LiRhAl2(110) surface [Fm-3m], 12.7 Å thick film by r2SCAN (remark: doubtful: it includes the strain energy of another functional's geometry) → γ_surf 1.4 J m-2
Fe2CoAl [P4/mmm], (110) surface, 5.8 Å film by PBEsol → γ_surf 2.4 J m-2
cuprous oxide (Cu2O) [Pn-3m], (111) surface plane, 7.3 Å thick film by SevenNet-l3i5 (machine-learned potential) → γ_surf 0.8 J m-2
hexagonal lithium phosphide(11-20) surface, 10.6 Å thick film by SevenNet-l3i5+D3(BJ) (machine-learned potential) → γ_surf 1.2 J m-2
FeB-type YNi(001) surface [Pnma], 11.0 Å thick film by PBEsol (remark: doubtful: it includes the strain energy of another functional's geometry) → γ_surf 1.4 J m-2
cubic cobalt monogermanide(001) surface, 7.0 Å thick film by SevenNet-0 (machine-learned potential) → γ_surf 1.0 J m-2
Ti3VCN(100) surface [Imm2], 4.1 Å thick film by optB88-vdW (remark: doubtful: it includes the strain energy of another functional's geometry) → γ_surf 2.3 J m-2
δ′-dititanium nitride(110) surface, 7.3 Å thick film by LDA (remark: doubtful: it includes the strain energy of another functional's geometry) → γ_surf 3.3 J m-2
Cu3SbSe4 [I-42m], (100) surface, 14.3 Å film by PBE → γ_surf 0.5 J m-2
hcp Y [P63/mmc], (10-10) surface, 15.6 Å film by rVV10 (remark: doubtful: it includes the strain energy of another functional's geometry) → γ_surf 1.1 J m-2
GeSiN2O(100) surface [P2_1], 4.8 Å thick film by PBE+D3(BJ) (remark: doubtful: it includes the strain energy of another functional's geometry) → γ_surf 1.8 J m-2
CoNiSi2(010) surface [Pmn2_1], 10.3 Å thick film by PBEsol → γ_surf 2.9 J m-2